DFT results

As<sub>3</sub>B<sub>4</sub>Ga<sub>2</sub>Sb<sub>3</sub> [P3m1], Al substituting for B (site 3 of 4), 1 in every 12 substituted; r2SCAN meta-GGA; length of lattice vector a: 3.803 angstrom; c: 18.73 angstrom; average distance from the impurity site to the 4 nearest atoms: 2.551 angstrom; atomic volume change ΔΩ/Ω<sub>0</sub>: 3.336 %
titanium cobalt germanide Ti<sub>4</sub>Co<sub>7</sub>Ge<sub>6</sub> [Im-3m], Ga substituting for Ge, 1 in every 12 substituted; SG4 (remark: doubtful: it includes the strain energy of another functional's geometry); energy of substitution: 0.32 eV
C<sub>4</sub>Mo<sub>2</sub>SiTi [P3m1], (11-20)-oriented surface, slab thickness = 5.0 Å; HSE06 hybrid DFT (remark: doubtful: this k-mesh is coarse for a metal); IP: 4.17 eV
intermetallic Fe<sub>5</sub>Co<sub>4</sub> [I4/mmm]; DFT (PBEsol); B<sub>0</sub>: 219 GPa
CdCu<sub>2</sub>GeSe<sub>4</sub> [Pmn2<sub>1</sub>], (010)-oriented surface, slab thickness = 13.7 Å; PBEsol+D3(BJ) (remark: doubtful: it includes the strain energy of another functional's geometry); surface energy γ: 0.75 J/m²
yttrium scandium antimonide YScSb<sub>2</sub> [P-3m1]; r²SCAN+SOC; DOS within ~0.2 eV of E<sub>F</sub>: 0.170 states/eV per atom; average v<sub>F</sub>: 4.684 10⁵ m/s
C<sub>7</sub>GeSiSn [Cm]; evGW0@r²SCAN; calculated energy gap: 0.79 eV
intermetallic PdAuBi<sub>6</sub> [R-3], neutral Bi-on-Au antisite, cell size N<sub>atoms</sub> = 32; DFT (PBEsol); DOS within ~0.4 eV of E<sub>F</sub>: 0.514 states/eV per atom
intermetallic Hf<sub>2</sub>V<sub>3</sub>Rh [R-3m], neutral Hf-on-vanadium antisite, 24 atoms per supercell, pure elements as reference; DFT (PBEsol); ΔE<sub>f</sub>: 0.72 eV
intermetallic Fe<sub>2</sub>Ir [C2/m], (001)-oriented surface, slab thickness = 5.8 Å; DFT (PBEsol); surface energy γ: 2.93 J/m²
C<sub>2</sub>Hf<sub>3</sub>O [C2/m], (100)-oriented surface, slab thickness = 9.7 Å; DFT (PBEsol); DOS within ~0.2 eV of E<sub>F</sub>: 0.476 states/eV per atom
AsGa<sub>4</sub>N<sub>2</sub>P [Pm], neutral vacant P site, cell size N<sub>atoms</sub> = 32; HISS; DOS within ~0.4 eV of E<sub>F</sub>: 0.101 states/eV per atom
Fe6AlGe [P-6m2], Mn substituting for Fe (site 1 of 2), 1 in 18; r2SCAN meta-GGA; DOS within ~0.4 eV of E<sub>F</sub>: 0.580 states/eV per atom; near-E<sub>F</sub> spin polarization: -37.54 %; total magnetic moment per cell: 46.27 μB; maximum site-projected spin moment: 3.257 μB
TiCu2Ga [Fm-3m], Zn substituting for Cu, 1 in 16; r2SCAN meta-GGA; energy of substitution: 0.48 eV
CoPdNi2 [Cm], neutral Co-on-Pd antisite, 36-atom cell, from the pure elements; DFT (PBEsol); ΔE<sub>f</sub>: -0.03 eV
BaH<sub>2</sub>O<sub>4</sub>Sn<sub>2</sub> [P2<sub>1</sub>/m], Pb substituting for Ba, 1 in every 4 substituted; GAM; calculated width of the largest electronic gap close to E<sub>F</sub>: 2.024 eV; calculated energy of the lowest unoccupied state relative to the highest occupied state: 2.024 eV
AsBiPSn<sub>4</sub> [P2<sub>1</sub>/m]; HSE06 hybrid DFT (remark: doubtful: it includes the strain energy of another functional's geometry); ΔH<sub>mix</sub> relative to Sn<sub>4</sub>BiP<sub>2</sub> (R-3m) and Sn<sub>4</sub>BiAs<sub>2</sub> (R-3m): 0.024 meV atom⁻¹
intermetallic Be<sub>2</sub>Ru [P6<sub>3</sub>/mmc], neutral vacant Be site (site 2 of 2), 36-atom host supercell, Be-rich regime; LAK (remark: doubtful: it includes the strain energy of another functional's geometry); ΔE<sub>f</sub>: 1.89 eV
Mn2CuGe [P4/mmm], neutral Ge vacancy, 32-atom cell; DFT (PBEsol) (remark: doubtful); total magnetic moment per cell: 42.12 μB
intermetallic Ti<sub>2</sub>NbRh<sub>3</sub> [P4/mmm], (110)-oriented surface, slab thickness = 6.2 Å; r2SCAN meta-GGA; average nearest-neighbor distance ⟨d<sub>NN</sub>⟩: 2.591 angstrom; slab thickness between the outermost nuclei: 4.562 angstrom; min. internuclear distance: 2.498 angstrom
titanium tantalum carbide Ti<sub>7</sub>TaC<sub>4</sub> [R3m], neutral vacant C site (next to 6 Ti), 24 atoms per supercell, pure elements as reference; r²SCAN+SOC (remark: doubtful: it includes the strain energy of another functional's geometry); ΔE<sub>f</sub>: 3.23 eV
MgZr4Se8 [C2/m], I substituting for Se (site 1 of 3), 1 in 16; DFT (PBEsol); energy of substitution: 0.54 eV
Au6Zn8Sn [R-3]; GAM; DOS within ~0.4 eV of E<sub>F</sub>: 0.261 states/eV per atom
F<sub>3</sub>OV [P2<sub>1</sub>/c], two-dimensional structure, 1 layer thick; HSE06+D3(BJ); calculated energy gap: 5.50 eV
scandium titanium oxide Sc<sub>2</sub>TiO<sub>5</sub> [Cmcm], (001)-oriented surface, slab thickness = 20.0 Å; BLYP (remark: doubtful: it includes the strain energy of another functional's geometry); surface energy γ: 1.07 J/m²
magnesium ruthenium oxide MgRuO<sub>4</sub> [P2/c]; AM05; formation energy: -1.47 eV atom⁻¹
cobalt osmium fluoride CoOsF<sub>6</sub> [R-3]; r²SCANh; calculated energy of the lowest unoccupied state relative to the highest occupied state: 1.005 eV; maximum site-projected spin moment: 2.775 μB
beta-LiSn [I41/amd]; optB88-vdW; DOS within ~0.4 eV of E<sub>F</sub>: 0.302 states/eV per atom
HfSSe [Cm], sheet, 1 layer; HISS+SOC; calculated lowest direct bandgap: 1.861 eV
BK<sub>2</sub>LiO<sub>3</sub> [C2], Be substituting for B, 1 in every 4 substituted; HSE06 hybrid DFT; calculated width of the largest electronic gap close to E<sub>F</sub>: 3.140 eV; calculated energy of the lowest unoccupied state relative to the highest occupied state: 2.140 eV; total magnetic moment per cell: 1 μB; maximum site-projected spin moment: 0.490 μB
barium gold silicide BaAu<sub>2</sub>Si [I4<sub>1</sub>/amd], (110)-oriented surface, slab thickness = 3.8 Å; r2SCAN meta-GGA; electron affinity (EA): 3.22 eV
tantalum vanadium oxide TaVO<sub>5</sub> [P4/n], (100)-oriented surface, slab thickness = 3.4 Å; DFT (PBEsol) (remark: doubtful: the cell's symmetry or starting geometry may have kept it from a lower structure); electron affinity (EA): 6.02 eV